Computed values

amorphous In-Ga-Zn oxide (In:Ga:Zn = 3:1:1), O atom (neighbours Zn at 1.99 Å (which has 4 O), In at 2.15 Å (5 O), In at 2.15 Å (5 O), In at 2.17 Å (6 O); 2.56 Å from the defect) at an O vacancy (charge 0; the missing O was bonded to 4 In; nearest metals In at 1.8 Å, In at 2.1 Å, In at 2.4 Å, In at 2.6 Å and In at 3.8 Å); r2SCAN ΔSCF (remark: not checked against measurements; a learned potential made the glass); O 1s core-level binding energy shift relative to the O average in the defect-free film: 0.11 eV
amorphous ternary oxide containing indium and zinc in a mole ratio of 1 to 1, O atom (neighbours In at 2.12 Å (which has 5 O), In at 2.14 Å (5 O), Zn at 2.15 Å (4 O), In at 2.19 Å (5 O); 2.6 Å from the defect) at an O vacancy with one H 3.6 Å away (charge -1; as H on metal; the missing O was bonded to 1 In and 3 Zn; the metals nearest to the vacant site are In at 2.0 Å, Zn at 2.1 Å, In at 2.4 Å, In at 2.6 Å and Zn at 3.1 Å); LAK ΔSCF on r2SCAN geometries (remark: not checked against measurements; a learned potential made the glass; it may ionize in a larger cell; metals trap two of the electrons, and in HSE06 such forms are almost never as stable as charge +1; without the cell's charged background, about 0.2 eV higher per unit of positive charge); O 1s core-level binding energy shift relative to the O average in the defect-free film: 0.27 eV
amorphous ternary oxide containing indium and gallium in a mole ratio of 3 to 1, O atom (neighbours Ga at 1.96 Å (which has 5 O), In at 2.22 Å (4 O), In at 2.25 Å (6 O), In at 2.27 Å (5 O); 2.55 Å from the defect) at an O vacancy holding one H (charge -1; as H on metal; the missing O was bonded to 3 In and 1 Ga; nearest metals In at 2.1 Å, In at 2.2 Å, Ga at 2.5 Å, In at 2.7 Å and In at 3.6 Å); HSE06 ΔSCF on r2SCAN geometries (remark: not checked against measurements; a learned potential made the glass; it may ionize in a larger cell; metals trap two of the electrons, and in HSE06 such forms are almost never as stable as charge +1; without the cell's charged background, about 0.2 eV higher per unit of positive charge); O 1s core-level binding energy shift relative to the O average in the defect-free film: 0.42 eV
amorphous Al2O3 on amorphous InGaZn4O7, added O atom (bonded to 1 O at 1.46 Å and 1 Al at 1.80 Å with an angle of 105°; 0.3 Å into the amorphous Al2O3 from the interface) at interstitial O (charge 0; 0.3 Å into the amorphous Al2O3 from the interface) in a stack; HSE06 ΔSCF (remark: atoms' shifts narrowly missed their lab check; one small model of the interface); O 1s CLS vs. mean BE inside defect-free a-Al2O3: 1.57 eV
amorphous In-Ga-Zn oxide (In:Ga:Zn = 1:4:1), O atom (neighbours Ga at 1.82 Å (which has 4 O), Ga at 1.90 Å (5 O), Ga at 1.96 Å (5 O); 2.24 Å from the defect) at an O vacancy holding one H (charge +1; as H on metal; the missing O was bonded to 1 In and 3 Ga; nearest metals Ga at 1.9 Å, Ga at 2.1 Å, Ga at 2.5 Å, In at 2.5 Å and Ga at 3.2 Å); LAK ΔSCF on r2SCAN geometries (remark: not checked against measurements; a learned potential made the glass; without the cell's charged background, about 0.2 eV higher per unit of positive charge); O 1s core-level binding energy shift relative to the O average in the defect-free film: 0.18 eV
Pt(111)/monoclinic HfO2(010)/Pt(111) stack, O atom (bonded to 3 Hf at 2.03 to 2.16 Å; 0.5 Å from the defect's centre; 3.7 Å into the monoclinic HfO2(010) from the electrode's outer plane) at an O vacancy (4.1 Å into the monoclinic HfO2(010) from the electrode's outer plane) in a stack; LAK ΔSCF on r2SCAN geometries (remark: atoms' shifts narrowly missed their lab check; one small model of the interface; atoms move off their sites; the defect has rebonded away from its first site; the shift's zero is unsure by a few tenths of an eV); ΔBE(O 1s) vs. the defect-free m-HfO2(010) mean at 3–5.5 Å from the metal: 0.10 eV
m-phase HfO2(001) on an amorphous SiO2 layer, O atom (bonded to 4 Hf at 2.09 to 2.26 Å; 2.1 Å from the defect's centre; 5.2 Å into the monoclinic HfO2 from the interface) at interstitial H (charge -1; 4.5 Å into the monoclinic HfO2 from the interface) in a stack; PBEsol ΔSCF on HSE06 geometries (remark: atoms' shifts narrowly missed their lab check; one small model of the interface); O 1s binding energy shift with respect to the same atom without the defect: -0.55 eV; O 1s initial-state shift referenced to the same atom without the defect: -0.51 eV; contribution of final-state screening to the oxygen 1s XPS shift compared with the same atom without the defect: -0.04 eV
amorphous-SiO2/β-Ga2O3(001) stack, O atom (bonded to 3 Ga at 1.82 to 1.95 Å; 5.1 Å into the β-Ga2O3 from the interface) in a stack; HSE06 ΔSCF (remark: atoms' shifts narrowly missed their lab check; one small model of the interface); O 1s core-level shift relative to the mean binding energy inside the β-Ga2O3: -0.39 eV
a-SiO2 functionalized with OH at 4.1 groups/nm², O atom (in C2H7O3Si; bonded to C and Si) of the adsorbed product of the step O-Si(OMe)3* + H2O → O-Si(OH)(OMe)2* + MeOH (earlier: Si(OMe)4 binds at O-H and loses OMe as MeOH), surface concentration Γ = 0.69 nm⁻²; HSE06 ΔSCF on r2SCAN+rVV10 geometries (remark: not checked against measurements; one small patch, and a learned potential made the glass; the surface is metastable, as it has a lower form; the product may have lower forms); core-level O 1s binding-energy shift (relative to O bonded to C and Si in gaseous Si(OMe)4): 0.03 eV
amorphous ternary oxide containing indium and zinc in a mole ratio of 2 to 1, O atom (neighbours In at 2.10 Å (which has 3 O), In at 2.10 Å (5 O), In at 2.24 Å (6 O); 2.3 Å from the defect) at an O vacancy (charge 0; the missing O was bonded to 4 In; nearest metals In at 1.4 Å, In at 2.0 Å, In at 2.4 Å, In at 2.8 Å and Zn at 3.7 Å); LAK ΔSCF on r2SCAN geometries (remark: not checked against measurements; a learned potential made the glass); O 1s core-level binding energy shift relative to the O average in the defect-free film: -0.15 eV
SiO2 on (110) silicon, O atom (bonded to 2 Si at 1.61 to 1.62 Å with an angle of 165°; 2.4 Å from the defect's centre; 3.0 Å into the amorphous SiO2 from the interface) at an O vacancy (charge 0; 0.9 Å into the amorphous SiO2 from the interface) in a stack; HSE06 ΔSCF (remark: atoms' shifts narrowly missed their lab check; one small model of the interface); O 1s binding energy shift with respect to the same atom without the defect: -0.27 eV
cubic O3Y2, vacancy–Hf complex (Vac_Y–Hf_Y), charge -2, on the Y site with 6 O at 2.28 Å and the Y site with 6 O at 2.25 to 2.33 Å, atom: O with 3 Y at 2.13 to 2.24 Å, 2.6 Å from the defect; r2SCAN ΔSCF (remark: such values missed their lab check); O 1s core-level shift relative to the perfect crystal: -1.27 eV; initial-state component of the oxygen 1s XPS chemical shift, referenced to the defect-free host: -1.25 eV; final-state term of the O 1s CLS (referenced to the defect-free bulk): -0.02 eV